Computed values

formula, space group, system, theory, remark, result, lab value
MoCuRu3Ni3, Pmm2, -, r2SCAN+rVV10, -, electronic DOS in a window of about ±0.4 eV centered on the Fermi energy 0.965 states/eV per atom; mixing energy relative to MoRu4Ni3 and MoCu4Ni3 in the Pmm2 structure -17.51 meV/atom, -
(10-11)-oriented Ag5Al2 surface, R-3m, 7.5 Å slab, r²SCAN, "doubtful: the cells may differ in a second way, such as a distortion that only some of them made, so their differences needn't come from the stated change", E_vac − EF 4.29 eV, -
Zr2TiVS8, P-3m1, "neutral H interstitial, 36-atom cell", PBEsol+SOC, "doubtful: the moment doesn't fit the electron count, so bands are partly filled on this k-mesh", total magnetization of the cell 2.981 Bohr magnetons; largest atomic spin magnetic moment 1.234 Bohr magnetons; largest magnitude of the atomic orbital moment μL 0.021 Bohr magnetons, -
Hf7Ti5N16, Pm, -, DFT-LDA, doubtful: it includes the strain energy of another functional's geometry, E_f -1.88 eV atom⁻¹, -
Y2Ti2O5S2, I4/mmm, -, HSE, -, cell volume per atom 14.7 Å³ per atom, -
ZrSnSSe3, Pmn21, "2D form, 1 monolayer", DFT-LDA, doubtful: it includes the strain energy of another functional's geometry, E_f -0.84 eV atom⁻¹, -
InAuNiSn, P3m1, "neutral vacant Ni site (VNi) (next to 2 Au and 6 Sn), calculated in a cell of 36 atoms", r²SCAN, -, electronic DOS in a window of about ±0.4 eV centered on the Fermi energy 0.465 states/eV per atom, -
AgCu7, Cmmm, "neutral Ag-on-Cu antisite defect (AgCu) (site 2 of 3), calculated in a cell of 32 atoms", r²SCAN, -, electronic DOS in a window of about ±0.4 eV centered on the Fermi energy 0.276 states/eV per atom, -
(101)-oriented HfMoN surface, P4/nmm, 8.8 Å slab, r2SCAN+rVV10+SOC, -, specific surface energy 3.69 J m-2, -
pilsenite (Bi4Te3), R-3m, "substitutional Au on the Bi site (AuBi) (6-fold site), sublattice concentration 1/16", LAK, -, energy of substitution 0.50 eV, -
(11-20)-oriented PtPd5 surface, P-6m2, 8.2 Å slab, HSE12s, -, electronic DOS in a window of about ±0.2 eV centered on the Fermi energy 1.271 states/eV per atom, -
MgWPd6, P4/mmm, -, HSE, -, electronic DOS in a window of about ±0.4 eV centered on the Fermi energy 0.267 states/eV per atom, -
(10-10)-oriented MgCd3Zn2S6 surface, P31m, 12.0 Å slab, vdW-DF-cx, doubtful: it includes the strain energy of another functional's geometry, specific surface energy 0.53 J m-2, -
Zn6Se5Te, P3m1, "substitutional Cl on the Se site (ClSe) (site 1 of 5), doped with 20% chlorine", WC, doubtful, total magnetization of the cell 0.166 Bohr magnetons; largest atomic spin magnetic moment 0.084 Bohr magnetons, -
(100)-oriented LaGa2Al4 surface, Cmmm, 8.5 Å slab, HSE, -, calculated E_gap 0.00 eV, -
(0001)-oriented Au surface, R-3m, 7.1 Å slab, r2SCAN+SOC, -, E_vac − EF 5.21 eV, "Au (phase not stated): work function 5.1 eV (typical value, very clean surface)"
wolframite InTaO4, P2/c, "substitutional Re on the Ta site (ReTa), sublattice concentration 1/4", MS-B86bl, doubtful: it includes the strain energy of another functional's geometry, energy of substitution 6.13 eV, -
In3N2P, Cc, "neutral O interstitial, 36-atom cell, from the pure elements", rMS-RPBEl, doubtful: it includes the strain energy of another functional's geometry, formation energy -0.67 eV, -
Hf4NbC2N3, I4mm, "neutral Nb vacancy, 50-atom cell, from the pure elements", r2SCAN+SOC, doubtful: it includes the strain energy of another functional's geometry, formation energy 3.80 eV, -
Ta4Mo5, I4/mmm, -, GGA-PBEsol, without LO-TO splitting, highest phonon wavenumber at q = 0 (without LO–TO splitting) 251 1/cm, -
Mo3Al2C, P4132, -, AM05, -, electronic DOS in a window of about ±0.4 eV centered on the Fermi energy 0.674 states/eV per atom, -
rock-salt SnSe, Fm-3m, -, HSE, "doubtful: the k-points may have missed a band edge, or a crossing of bands", calculated largest spacing between adjacent energy levels near the Fermi level 0.291 eV; calculated E_LUMO − E_HOMO 0.291 eV, SnSe (Pnma): band gap 0.9 eV (indirect)
(110)-oriented Sn4BiTe5 surface, I4/m, 21.1 Å slab, PET-MAD-S 1.6 (machine-learned potential), -, specific surface energy 0.24 J m-2, -
Mn3GaVSe8, R3m, -, GGA-PBEsol, doubtful, electronic DOS in a window of about ±0.4 eV centered on the Fermi energy 0.481 states/eV per atom; DOS spin polarization near EF -23.49 %; largest atomic spin magnetic moment 2.271 Bohr magnetons, -
(100)-oriented MgTl2SiSe4 surface, I-42m, 11.9 Å slab, HSE, -, average nearest-neighbour interatomic distance 2.566 Å; slab thickness d between the centres of the outermost atoms 10.58 Å; minimum nearest-neighbour distance 2.267 Å, -
Sc3RhGaAl2Ge2, Amm2, -, LAK, doubtful: it includes the strain energy of another functional's geometry, E_f -0.83 eV atom⁻¹, -
CaRh2Al2, P4/nmm, -, PET-MAD-S 1.6 (machine-learned potential), -, lowest Γ-point phonon frequency excluding acoustic modes (imaginary reported as negative) 61.35 1/cm, -
Hf2TaAlC3, R3m, "neutral vacant Al site (VAl), 28-atom supercell, elemental reference states", PET-OMat-S (machine-learned potential), -, formation energy 3.81 eV, -
Ca2In8Ga, Cmmm, -, r2SCAN+D3(BJ)-ATM, -, electronic DOS in a window of about ±0.4 eV centered on the Fermi energy 0.425 states/eV per atom, -
TaNbMoP3, Cm, "neutral vacant Mo site (VMo), calculated in a cell of 36 atoms", GGA-PBEsol, -, electronic DOS in a window of about ±0.4 eV centered on the Fermi energy 0.359 states/eV per atom, -
(100)-oriented Zn2Ga2Al3 surface, C2/m, 5.7 Å slab, HSE, -, calculated E_gap 0.00 eV, -
Cs2Ga2As2O, -, "(110) slab, ~8 Å thick, indexed on the ordered crystal's axes, outermost Cs replaced by K", HISS, -, EA 1.86 eV, -